LiCu2TaSe4 in P-42m, #111 / LDA (remark: doubtful: it includes the strain energy of another functional's geometry) / formation energy per atom: -0.62 eV per atom
Ta3W(0001) slab in R-3m, #166, 3.8 Å slab / HSE06 / E_vac − E_F: 3.78 eV
La2Rh3CuAl4 in P-4m2, Pt substituting for Rh (4-fold site), 1 in 12 / r2SCAN / electronic density of states near the Fermi level (within about 0.4 eV): 0.691 states/eV per atom
CaPd4Ga2Al(10-10) slab in R-3m, #166, 6.2 Å slab / r2SCAN+D3(BJ) / electronic density of states near the Fermi level (within about 0.2 eV): 0.485 states/eV per atom
Sr5Pd2In in Fmmm, #69, barium dopant on a strontium site (3-fold site), site fraction 1/20 / PET-OMAD-S (machine-learned potential) / substitution energy: 0.13 eV
YPdGe2 in P21/m, #11 / PBEsol (remark: doubtful: it relaxed to a cell whose proportions differ from the given one's by over 8%) / formation energy per atom: -0.79 eV per atom
K3B6O10Cl in R3m / DSH / theoretical largest energy gap near the Fermi level: 9.282 eV / theoretical highest occupied to lowest unoccupied eigenvalue gap: 9.282 eV
CuHg2BS4 in I-4, (100) surface, 8.2 Å film / r2SCAN / nearest-neighbor distance averaged over all atoms: 2.109 angstrom / slab thickness between the outermost nuclei: 8.899 angstrom / closest atom–atom distance: 1.876 angstrom
Ba3Zn4Ge2 in C2/m, (010) surface, 8.8 Å film / PBEsol / surface energy γ: 0.77 J/m^2
Mg2AgInSe4 in Cm, #8 / PET-OMAD-S (machine-learned potential) / atomic volume: 26.7 Å³ per atom
FeSn2 in I4/mcm, #140, rhenium dopant on an iron site, site fraction 1/8 / r2SCAN (remark: not the ground state) / cell parameter a: 6.622 angstrom / unit cell dimension c: 5.324 angstrom / mean distance between the dopant and its 10 nearest neighbours: 2.801 angstrom / relative change in volume per atom: 0.663 %
Ge6SnTe8 in R-3, #148, ultrathin sheet, 2-layer / LDA / ionization energy: 5.24 eV